First-principles data

hydrolytic cleavage of the silicon–oxygen bond of the SiO₂ model compound Si(OH)₂F-OSi(OH)₃ facilitated by aqueous HF (3 additional explicit water molecules, 1 M etchant, associative mechanism) was studied in ωB97M-V/C-PCM//B3LYP-D4 (remark: this method missed its lab check), where its Gibbs energy of activation at 25 °C taken as the largest increase from the reactants or any preceding minimum equals 90.9 kJ/mol and its log10 of the reaction rate per bond in 1/s from the Eyring equation at 25 °C with 1 M etchant equals -3.1.